Simulation summary

* Sc2ZnSnO6 [R3]: MACE-MPA-0 (machine-learned potential) lowest Γ-point phonon frequency excluding acoustic modes (imaginary reported as negative) 91.61 cm-1
* rhombohedral In2Te3 [R-3c]: HSE N(E) within ~0.2 eV of E_F 0.094 states/eV per atom
* rhombohedral Zr2AuC [R-3m]: GGA-PBEsol V/N 16.6 Å^3/atom
* trigonal Li2BaSe2 [P-3m1]: HSE theoretical energy band gap 3.42 eV
* HfSeTe [P3m1], +3% biaxial strain in the (0001) plane: optB88-vdW V/N 29.8 Å^3/atom
* rhombohedral Nb3WO6 [R3]: PET-MAD-S 1.6 (machine-learned potential) (remark: doubtful: the cell is unstable against strain in DFT) bulk modulus B_0 227 GPa
* tetragonal Fr2CuF5 [P4/mmm]: r²SCAN cell length a 6.697 Å, c-axis lattice parameter 4.018 Å, calculated density 5.571 g cm⁻³, ⟨d_NN⟩ 2.208 Å
* tetragonal RbNaOsO4 [I-4]: r²SCAN formation energy per atom -1.45 eV per atom
* monoclinic Y3ZrTi2N6 [C2/m]: PET-OMAD-S (machine-learned potential) V/N 11.9 Å^3/atom
* tetragonal RbP3 [I4/mcm]: DFT-LDA formation energy per atom 0.15 eV per atom
* trigonal VMo2S5Se [P3m1], using the WMo2S5Se cell parameters: r²SCAN magnetization M 0.11 μB per atom
* trigonal ScGa4AlP6 [P3m1]: HSE (remark: without LO-TO splitting) maximum zone-center phonon frequency (no LO-TO splitting) 457 cm-1
* rhombohedral ordered Sn0.5Ge0.2Si0.3 [R3m], pressure: 3 GPa: AM05 N(E) within ~0.2 eV of E_F 0.189 states/eV per atom
* trigonal CuAuAgIn2 [P3m1]: MACE-MPA-0 (machine-learned potential) isotropic shear modulus μ (Hill approximation) 13.18 GPa, Young's modulus (Voigt–Reuss–Hill average) 37.17 GPa, elastic stiffness coefficient c11 92.39 GPa, elastic stiffness coefficient c12 71.96 GPa, elastic stiffness coefficient c13 46.76 GPa, elastic stiffness coefficient c33 104.4 GPa
* tetragonal Si3GeSn2 [I-4m2]: r²SCAN+SOC electron effective mass m* 0.10 m_0
* rhombohedral Sr2BN2H [R-3m], using the Ba2BN2H cell parameters: HSE ⟨d_NN⟩ 2.074 Å, average Sr-site bond length (3 nearest neighbors) 2.608 Å
* In2AlN2As [P3m1]: PET-OMat-S (machine-learned potential) V/N 18.0 Å^3/atom
* tetragonal TaNi2Si2 [I4/mmm]: MACE-MPA-0 (machine-learned potential) (remark: without LO-TO splitting) maximum zone-center phonon frequency (no LO-TO splitting) 532 cm-1
* monoclinic AgInSeS [Pm]: r²SCAN calculated density 5.213 g cm⁻³, ⟨d_NN⟩ 2.497 Å, cell length a 5.922 Å, lattice parameter b 4.239 Å, c-axis lattice parameter 8.469 Å, conventional unit cell angle β 90.69 degrees
* CoAl2 [P-62m]: PET-OMat-S (machine-learned potential) elastic stiffness coefficient c44 64.90 GPa, Poisson's ratio (Voigt–Reuss–Hill average) 0.292, longitudinal sound velocity v_l (polycrystalline) 6.843 km s⁻¹, S-wave velocity of the polycrystalline material 3.707 km s⁻¹, Debye characteristic temperature from elastic data 522.2 K
* hexagonal ScPt2Al [P63/mmc]: r²SCAN+D3(BJ)-ATM N(E) within ~0.2 eV of E_F 0.588 states/eV per atom
* triclinic CsRbHOCl [P1], under biaxial strain of +0.75% in the (001) plane: r²SCAN+D3(BJ) strain energy per atom 0.380 meV atom⁻¹, average in-plane stress (tensile positive) 0.292 GPa
* MoNi3 [Pmmm]: PET-OMat-S (machine-learned potential) bulk modulus B_0 214 GPa
* tetragonal ordered In0.25Ga0.5Al0.25Sb [P-42m], under biaxial strain of -1% in the (001) plane: r²SCAN+rVV10 theoretical energy band gap 0.55 eV